DFT results

compound; case; theory; remark; spin density integrated over the atom's Voronoi cell [electrons]
c-elemental silicon; Pt_Si defect, charge +1, spin 1/2, about C3v symmetry, nucleus: Si with 4 Si at 2.35 to 2.36 Å, 5.88 Å from the atom with the most spin, mean of 3 alike; PBEsol on HSE06 geometries; -; 0.011
3C-carborundum; Cl_C defect, 3C polytype, charge +2, spin 1/2, about Td symmetry, nucleus: Si with 4 C at 1.87 to 1.90 Å, 3.13 Å from the atom with the most spin, mean of 12 alike; PBEsol on HSE06 geometries; the cell is far too small for this state; 0.010